DFT results

Task: estimate the GGA-PBEsol result for AuTi<sub>4</sub>AsN<sub>2</sub> (P-6m2).
Answer: average DOS within approximately ±0.4 eV of the Fermi level 0.520 states/eV per atom

Task: estimate the HSEsol result for the (001) pyrite-type SiN<sub>2</sub> surface (d<sub>slab</sub> = 6.7 Å).
Answer: calculated band gap E<sub>g</sub> 4.6 eV

Q: What does r²SCAN give for a neutral F monovacancy in HfLi<sub>2</sub>F<sub>6</sub> (P-31m) (simulation box of 27 atoms)?
A: The net μ<sub>spin</sub> per cell is 1 μ_B and the highest spin magnetic moment among all atomic sites is 0.110 μ_B.

Q: What does GGA-PBEsol give for LaBaNO (Pmc2<sub>1</sub>)?
A: The B<sub>0</sub> is 56 GPa.

Task: estimate the r2SCAN+rVV10 result for Se incorporated on the S sublattice (4-fold site) in NiScLaS<sub>3</sub> (P2<sub>1</sub>/m) (1 of 12 replaced).
Answer: energy of substitution 0.5 eV

Task: estimate the r²SCAN result for Co<sub>3</sub>Fe<sub>5</sub> (P4/mmm).
Answer: lattice parameter a 5.683 Å and lattice parameter c 2.826 Å

Task: estimate the HSE result for TaSnSe2 (P63/mmc).
Answer: calculated band gap E<sub>g</sub> 0.0 eV

Task: estimate the optB88-vdW result for L12 Rh<sub>3</sub>Ta.
Answer: average DOS within approximately ±0.4 eV of the Fermi level 0.642 states/eV per atom

Q: What does BEEF-vdW give for the (100) Al<sub>2</sub>InP<sub>2</sub>As surface (I-4m2) (d<sub>slab</sub> = 4.0 Å) (remark: doubtful: it includes the strain energy of another functional's geometry)?
A: The surface energy γ is 0.7 J/m².

Task: estimate the DFT-LDA result for In<sub>5</sub>P<sub>3</sub>As<sub>2</sub> (C2/m).
Answer: average DOS within approximately ±0.4 eV of the Fermi level 0.482 states/eV per atom

Q: What does GGA-PBEsol give for CaCs<sub>2</sub>Cl<sub>4</sub> (I4/mmm)?
A: The average volume per atom is 34 Å³/atom.

Task: estimate the GAM result for a neutral Ge monovacancy in Co<sub>3</sub>Fe<sub>2</sub>Ge (P-3m1) (simulation box of 36 atoms) (remark: doubtful).
Answer: average DOS within approximately ±0.4 eV of the Fermi level 0.507 states/eV per atom, degree of spin polarisation around E<sub>F</sub> -34.87 % and net μ<sub>spin</sub> per cell 62.63 μ_B